First-principles data

We ran r2SCAN+rVV10 on Ga(NEt2)3 adsorbed on α-cristobalite SiO2(101) with 4.9 single silanols per nm² (intact molecule, surface coverage 0.61 nm^-2) (remark: at best metastable, as a reacted form is lower in r2SCAN+rVV10) and found that its surface deformation energy is 0.40 eV, its molecular deformation energy on adsorption is 0.29 eV, its interaction energy of the deformed adsorbate and surface is -2.04 eV and its dispersion component of the adsorption energy from the nonlocal correlation functional is -0.67 eV.
When Crᵢ in ordered Sc₀.₁₂₅Al₀.₈₇₅N (space group Cm) (ordered alloy, at the chemical-potential limit that minimizes the defect formation energy, μ_Cr = 0 eV referenced to the element) is calculated with r2SCAN with HSE06 band edges (remark: a lower state may be missing; an unsure finite-size correction; not checked against measurements), the defect formation energy ΔHD,q (q = +4, EF = EV) is -3.10 eV, the defect formation energy ΔHD,q (q = +3, EF = EV) is -3.01 eV, the defect formation energy ΔHD,q (q = +2, EF = EV) is -0.52 eV and the formation energy with the Fermi level at midgap is 4.82 eV.
When H_i defect in amorphous Ga-Zn oxide, cation ratio Ga:Zn = 1:5 (sample mean) is calculated with HSE06 + transition-state theory with r2SCAN prefactors (remark: a learned potential made the glass; the activation energy is too high, to judge by measurements), the base-10 logarithm of the defect diffusivity in cm²/s at 100 °C, Fermi energy at the conduction band edge, with trapping at charge -1 is -18.0, the base-10 logarithm of the defect diffusivity in cm²/s at 200 °C, Fermi energy at the conduction band edge, with trapping at charge -1 is -14.4, the base-10 logarithm of the defect diffusivity in cm²/s at 300 °C, Fermi energy at the conduction band edge, with trapping at charge -1 is -12.1 and the base-10 logarithm of the defect diffusivity in cm²/s at 400 °C, Fermi energy at the conduction band edge, with trapping at charge -1 is -10.5.
We ran rev-vdW-DF2 on CH3C(CH2)CH2 adsorbed on Ru/Si-terminated CsCl-type RuSi(110) and found that its q_ads (Bader) is -0.18 e, its ΔΦ upon adsorption (1 adsorbate per 0.97 nm²) is -0.75 eV and its highest harmonic vibrational frequency of the adsorbate is 3077 1/cm.